1. TlSbS$_2$ (R-3m, rhombohedral): r²SCAN+rVV10, averaged at 300 K mean hole mass 0.21 mₑ